compound & system & functional & remark & result \\
\hline
amorphous MoO$_{3}$ surface bearing 4.1 OH groups per square nanometer, a model of the native oxide on Mo metal & reaction O-H* + MoO2Cl2 → O-MoO2Cl* + HCl, in-plane cell area 1.46 nm², pressure of the gas 10 Pa & transition-state theory on ωB97M-V//r2SCAN+rVV10 & r2SCAN+rVV10 missed its lab check on sticking probabilities; an upper limit; from a constrained structure, not a true saddle; one patch of a glass that a learned potential made; with estimated vibrations & lg(r$_{net}$ / s⁻¹) per site, competing pathways excluded, T = 150 °C -5.3; lg(r$_{net}$ / s⁻¹) per site, competing pathways excluded, T = 250 °C -4.4; lg(r$_{net}$ / s⁻¹) per site, competing pathways excluded, T = 350 °C -3.7; lg(r$_{net}$ / s⁻¹) per site, competing pathways excluded, T = 450 °C -3.2 \\
amorphous In-Ga-Zn oxide (In:Ga:Zn = 4:1:1) & O atom (neighbours Ga at 1.82 Å (which has 4 O), In at 2.06 Å (4 O), In at 2.08 Å (6 O)), defect-free, quenched sample 2, 1 eV broadening, energy scale calibrated to ZnO's measured peak & r2SCAN with a full core hole & such values missed their lab check; a learned potential made the glass & oxygen K-edge photoabsorption onset (defined by σ reaching 0.25 Mb) 532.19 eV; O K-edge XAS centroid (528–548 eV) 538.59 eV; oxygen K-edge absorption peak energy (1st of 3 peaks) 534.5 eV; O K-edge NEXAFS peak energy (2nd peak out of 3) 536.5 eV; energy of the 3rd of 3 peaks in the O K-edge XAS spectrum 544.8 eV \\